First-principles data

Q: What does r²SCAN give for orthorhombic K₂MgHF₃ (Immm)?
A: The electron effective mass along the b axis is 0.67 m₀, the electron effective mass along a is 0.73 m₀ and the me*[001] is 1.2 m₀.

Q: What does r2SCAN+rVV10 give for orthorhombic SrZnSnSe₄ (Ama2)?
A: The me*[001] is 0.59 m₀, the electron effective mass along a is 0.93 m₀ and the electron effective mass along the b axis is 1.8 m₀.

Task: estimate the r²SCAN result for rhombohedral K₇CaLu₂B₁₅O₃₀ (R32).
Answer: electron eff. mass (ab plane) 0.65 m₀ and me*[001] 0.62 m₀

Q: What does r²SCAN give for rhombohedral Ca₃YRhO₆ (R3̄c)?
A: The electron eff. mass (ab plane) is 5.3 m₀ and the me*[001] is 4.4 m₀.

Q: What does r²SCAN give for tetragonal SrAcON (P4/mmm)?
A: The electron eff. mass (ab plane) is 0.30 m₀ and the me*[001] is 1.3 m₀.

Q: What does r2SCAN+U give for Ba7CoV6O21Cl4 (Cmcm)?
A: The me*[001] is 5.6 m₀.

Task: estimate the r²SCAN result for tetragonal CeSeF (P4/nmm).
Answer: electron eff. mass (ab plane) 0.47 m₀ and me*[001] 1.5 m₀

Task: estimate the r²SCAN result for trigonal Na₄Se₃S (P3m1).
Answer: electron eff. mass (ab plane) 0.53 m₀ and me*[001] 0.31 m₀

Q: What does r2SCAN+rVV10 give for monoclinic CaSeBr (C2/m)?
A: The electron effective mass m* parallel to the reciprocal axis a* is 0.14 m₀ and the me*[001] is 7.6 m₀.

Q: What does r2SCAN+rVV10 give for orthorhombic C₆H₈N₂NiO₄S (Cmcm)?
A: The me*[001] is 12 m₀.

Q: What does r²SCAN give for monoclinic AgCu₂HS₂O₁₀ (C2/m)?
A: The electron effective mass at 2° from the a axis is 3.4 m₀ and the electron effective mass along the b axis is 6.2 m₀.

Task: estimate the r²SCAN result for rhombohedral Li₈OBr₃Cl₃ (R3̄m).
Answer: electron eff. mass (ab plane) 0.52 m₀ and me*[001] 0.60 m₀

Task: estimate the r2SCAN+rVV10 result for C15H13FN2S (P-1).
Answer: effective electron mass at 12° to the [111] direction 3.1 m₀ and effective electron mass at 5° to the [11̄1̄] direction 13 m₀

Q: What does r2SCAN+rVV10 give for trigonal Cd₅O₄(OH)₂ (P3̄m1)?
A: The electron eff. mass (ab plane) is 0.18 m₀ and the me*[001] is 0.36 m₀.

Task: estimate the r²SCAN result for monoclinic CsPrSiO₄ (P2₁/m).
Answer: electron effective mass along the b axis 0.53 m₀, me* at 17° from c 0.63 m₀ and me* (17° from a*) 0.79 m₀

Task: estimate the r2SCAN+U result for orthorhombic V₂O₃F (Amm2).
Answer: electron effective mass along the b axis 1.1 m₀ and me*[001] 23 m₀